DFT results

Within r2SCAN, SrPt2B2C (I4/mmm) is found to have a bulk elastic modulus of 179 GPa.
triclinic Sc6Si10O29 (P-1) was studied in r2SCAN, where its bulk elastic modulus equals 119 GPa.
Li3Ti4Pt4In3Sn (R3m) was studied in r2SCAN+rVV10, where its bulk elastic modulus equals 141 GPa.
Within r2SCAN+U, triclinic TaV3O7 (P1) is found to have a bulk elastic modulus of 198 GPa.
Within r2SCAN, orthorhombic TlBa3In2O3 (Pmma) is found to have a bulk elastic modulus of 49 GPa.
Within r2SCAN+U, triclinic SrNi7Al6O18 (P-1) is found to have a bulk elastic modulus of 180 GPa.
Within r2SCAN, LiIn4Se5 (I4/m) is found to have a bulk elastic modulus of 56 GPa.
orthorhombic VRuRh5Ir (Immm) was studied in r2SCAN, where its bulk elastic modulus equals 293 GPa.
Within r2SCAN+rVV10, trigonal Pt2GeS6 (P-31m) is found to have a bulk elastic modulus of 44 GPa.
Pb3SeS2 (I4/mmm) was studied in r2SCAN, where its bulk elastic modulus equals 54 GPa.
monoclinic calcium peroxide (C2/c) was studied in r2SCAN, where its bulk elastic modulus equals 99 GPa.
tetragonal Mg6Cd2SeS7 (P-4m2) was studied in r2SCAN, where its bulk elastic modulus equals 59 GPa.
Within r2SCAN+U, NiTa2O6 (P42/mnm) is found to have a bulk elastic modulus of 210 GPa.
Ra2PbTiO6 (Fm-3m) was studied in r2SCAN, where its bulk elastic modulus equals 144 GPa.
Within r2SCAN, orthorhombic ordered Ga0.5Al0.5I2 (P212121) is found to have a bulk elastic modulus of 5 GPa.
trigonal KZnGa3P4 (P3m1) was studied in r2SCAN, where its bulk elastic modulus equals 61 GPa.
Within r2SCAN+rVV10, tetragonal AgAl4Sb3Te2 (I-4m2) is found to have a bulk elastic modulus of 54 GPa.
monoclinic Lu2Zr4O11 (Cm) was studied in r2SCAN, where its bulk elastic modulus equals 210 GPa.
cubic In3TaSe4 (I-43m) was studied in r2SCAN+rVV10, where its bulk elastic modulus equals 25 GPa.
Within r2SCAN, rhombohedral YTh4N5 (R-3m) is found to have a bulk elastic modulus of 180 GPa.
Within r2SCAN+rVV10, tetragonal AgCuMgAlSe4 (I-4) is found to have a bulk elastic modulus of 62 GPa.
OsVO4 (Cmmm) was studied in r2SCAN+U, where its bulk elastic modulus equals 246 GPa.
orthorhombic BaOsIrB2 (Fdd2) was studied in r2SCAN, where its bulk elastic modulus equals 163 GPa.
Within PBEsol, orthorhombic Ni2GaAs (Pmmn) is found to have a bulk elastic modulus of 138 GPa.
Within r2SCAN, sulvanite Cu3NbTe4 (P-43m) is found to have a bulk elastic modulus of 34 GPa.
Within r2SCAN+rVV10, AgNbSe3 (Pnma) is found to have a bulk elastic modulus of 22 GPa.
cubic Ta3Cu (Pm-3n) was studied in r2SCAN, where its bulk elastic modulus equals 198 GPa.
trigonal AlSiCN (P3m1) was studied in PBEsol, where its bulk elastic modulus equals 209 GPa.
cubic ordered Ga0.75Al0.25P (P-43m) was studied in r2SCAN, where its bulk elastic modulus equals 88 GPa.
LiCu3Bi8Te2 (P3m1) was studied in r2SCAN+rVV10, where its bulk elastic modulus equals 40 GPa.
trigonal germanium ditelluride (P-3m1) was studied in r2SCAN+D4, where its bulk elastic modulus equals 58 GPa.
trigonal Y3Mg4In7Sn4N18 (P3) was studied in r2SCAN, where its bulk elastic modulus equals 136 GPa.